| Formula | Symmetry | System | Functional | Result |
|---|---|---|---|---|
| V3Fe3Sn4 | Cm | - | DFT (r2SCAN) | theoretical density 7.57 g/cm3; energy relative to the most stable decomposition products 117 meV per atom; cohesion energy 4.08 eV per atom; D(E_F) 0.39 per eV per atom |
| Ba2Sm2Mn2Fe2O11 | #111 | - | DFT (r2SCAN) | theoretical density 6.71 g/cm3 |
| CaTiVCoCu | #44 | - | DFT (r2SCAN) | theoretical density 4.94 g/cm3; energy relative to the most stable decomposition products 366 meV per atom; cohesion energy 3.85 eV per atom; D(E_F) 0.86 per eV per atom |
| Ba2ScCrN4 (barium scandium chromium nitride) | #12 | - | DFT (r2SCAN) | theoretical density 5.00 g/cm3; energy relative to the most stable decomposition products 160 meV per atom; cohesion energy 5.01 eV per atom |
| Mn-Co compound MnCo | #221 | - | DFT (r2SCAN) | theoretical density 8.25 g/cm3; cohesion energy 4.10 eV per atom; D(E_F) 0.742 per eV per atom |
| GeSbAsSe5 | #4 | - | r2SCAN+rVV10 | theoretical density 5.06 g/cm3; energy relative to the most stable decomposition products 19 meV per atom; cohesion energy 3.16 eV per atom |
| Ta2NO7 | #2 | - | r2SCAN+rVV10 | theoretical density 6.54 g/cm3; energy relative to the most stable decomposition products 65 meV per atom; cohesion energy 6.34 eV per atom |
| Cs3Ca7Cl2F15 | #65 | - | DFT (r2SCAN) | theoretical density 3.59 g/cm3; energy relative to the most stable decomposition products 49 meV per atom; cohesion energy 5.01 eV per atom |
| Cu4SnO4 (copper tin oxide) | #123 | - | r2SCAN+rVV10 | theoretical density 6.69 g/cm3; energy relative to the most stable decomposition products 294 meV per atom; cohesion energy 4.20 eV per atom; D(E_F) 0.25 per eV per atom |
| Sr2TiSiO6 | #62 | no spin | DFT (r2SCAN) | theoretical density 4.33 g/cm3; cohesion energy 6.27 eV per atom |
| CrCo7Ga16 | P4/mmm | - | DFT (r2SCAN) | theoretical density 7.66 g/cm3; energy relative to the most stable decomposition products 57 meV per atom; cohesion energy 3.55 eV per atom; D(E_F) 0.36 per eV per atom |
| LiTcO4 (lithium technetium oxide) | #2 | - | DFT (r2SCAN) | theoretical density 3.30 g/cm3; energy relative to the most stable decomposition products -169 meV per atom; cohesion energy 4.99 eV per atom |
| SrCaScRuO6 | P21 | - | DFT (r2SCAN) | theoretical density 5.01 g/cm3; energy relative to the most stable decomposition products 12 meV per atom; cohesion energy 5.88 eV per atom |
| Li2GeIrO6 | #34 | - | DFT (r2SCAN) | theoretical density 6.34 g/cm3; cohesion energy 4.64 eV per atom |
| BaPbLa2Ni2Ru2O12 | #148 | - | DFT (r2SCAN) | theoretical density 7.63 g/cm3; energy relative to the most stable decomposition products 12 meV per atom; cohesion energy 5.52 eV per atom |
| Ca7B2 (calcium boride) | #164 | - | DFT (r2SCAN) | theoretical density 1.85 g/cm3; energy relative to the most stable decomposition products 220 meV per atom; cohesion energy 2.91 eV per atom; D(E_F) 0.80 per eV per atom |